Calculations on CaTiO$_3$ (R3m) with DFT (r2SCAN) yield a formation energy per atom of -3.43 eV atom⁻¹. Experiment gives CaTiO3 (Pnma) a formation enthalpy of -1660.6 kJ/mol (298 K). Calculations on a sheet of HfZrSe2Te2 (+1% uniaxial strain along a shortest lattice vector) with PET-MAD-S 1.6 (machine-learned potential) yield a strain energy of 0.682 meV atom⁻¹ and a uniaxial stress (tension positive) of 0.502 N/m. With PET-OMat-S (machine-learned potential), we obtain for TiHf$_2$NbC$_4$ (C2/m) (-1.6% (100) biaxial strain) a cell volume per atom of 11.4 Å3/atom. With DFT (r2SCAN), we obtain for TiPt$_2$PdSi$_4$ (Pm) a cell volume per atom of 15.2 Å3/atom.